DFT results

formula, symmetry, case, theory, remark, result
"Cu(dmap)2* → Cu(CH3N(CH3)CH2CH(CH2)O)(dmap)* + H*, θ-CuAl2(001) (Al-terminated), 5.5 C2H5 nm⁻² precoverage", -, "1.83 nm² cell, dmap: 1-dimethylamino-2-propoxide", optB88-vdW//rev-vdW-DF2, "the same calculation in rev-vdW-DF2 missed its lab check on clean surfaces' barriers; the surface itself rearranges; the layer rearranges into a higher form than its reference, and a lower one may exist", "transition-state level on the energy profile, with the gas-phase reactant as zero 0.23 eV; TS energy shift, covered minus clean surface, gas-referenced 3.40 eV"
h-BN, P63/mmc, "C on B's site next to C on B's site, at the measured lattice, charge +1, spin 1/2, about C2v symmetry, nucleus: C with 3 N at 1.39 Å, part of the defect and with the most spin, mean of 2 alike", hybrid DFT (HSE06), -, isotropic ¹³C hyperfine coupling constant 49.1 MHz; b(¹³C) (where A∥ = a + 2b) 40.2 MHz; Voronoi spin population of the atom 0.325 electrons; atomic s spin population ρs (PAW sphere) 0.014 electrons; Np↑ − Np↓ in the atom's PAW sphere 0.208 electrons
"a 6-atom Bi cluster on bare Ge(100), with buckled dimers (p(2×2))", -, "lowest form found, unreacted with the surface", HSE06+D3(BJ)//r²SCAN+rVV10, the same calculation in r2SCAN+rVV10 missed its lab check; may include a change of the surface itself, binding energy per atom relative to isolated adatoms (positive = bound) 0.70 eV
hydroxylated (0001) slab of hexagonal La2O3 (OH coverage: 10.0 nm⁻²), -, "Al atom (in CH3Al; bonded to C, and to 3 O of the surface) of the adsorbed product of the step O-H* + O-AlMe2* → (O)2AlMe* + CH4 (earlier: AlMe3 monomer binds at O-H and loses Me as CH4), adsorbed at a surface density of 0.83 × 10¹⁴ per cm²", r²SCAN+rVV10, "one of several forms of this termination; the surface is metastable, as it has a lower form; the product may have lower forms", "d_Al-C 1.96 Å; min. Al-O bond length (to surface) 1.76 Å; length of the longest bond from aluminum to surface oxygen 1.84 Å; height along the surface normal, measured from the adsorbate-free slab's topmost heavy atom 0.6 Å"
a-SiO2 with 4.1 surface OH sites per nm², -, "band of the bend of OH bonded to Si (the higher in wavenumber of 2 such; 2 modes per cell) at the reacting site before the step O-H* + O-MoCl4* → (O)2MoCl3* + HCl (earlier: MoCl5 binds at O-H and loses Cl as HCl), supercell cross-section 1.5 nm²", r²SCAN+rVV10, "not checked against measurements; one small patch, and a learned potential made the glass", per-cell infrared absorption intensity for light polarized normal to the surface 25 km/mol
CoCl2 adsorbed on Si-terminated CoSi2(111) precovered with 10.8 H per nm², -, 1.12 nm² cell, rev-vdW-DF2, this method missed its lab check on clean surfaces, ΔE_ads (negative for stable adsorption) -3.53 eV; coverage-induced change in adsorption energy from the clean surface (positive if weaker) 0.03 eV
amorphous Ga-Zn-O with Ga:Zn = 5:1, -, "O atom (neighbours Ga at 1.87 Å (which has 4 O), Ga at 1.88 Å (4 O), Zn at 1.93 Å (4 O); 2.53 Å from the defect) at an O vacancy (charge 0; the missing O was bonded to 2 Ga and 1 Zn; nearest metals Ga at 1.6 Å, Ga at 1.6 Å, Zn at 2.3 Å, Ga at 2.9 Å and Ga at 3.2 Å)", LAK on r²SCAN geometries, such values missed their lab check; a learned potential made the glass, ¹⁷O NMR quadrupolar coupling parameter C_Q 5.37 MHz; ηQ 0.38
amorphous In-Zn-O with In:Zn = 1:1, -, "O atom (bonded to 1 In and 3 Zn; 2.58 Å from the defect) at an O vacancy (charge +2; the missing O was bonded to 2 In and 2 Zn; nearest metals In at 2.4 Å, In at 2.7 Å, Zn at 2.7 Å, Zn at 2.7 Å and Zn at 2.7 Å)", HSE06 on r²SCAN geometries, such values missed their lab check; a learned potential made the glass, ¹⁷O NMR quadrupolar coupling parameter C_Q 1.82 MHz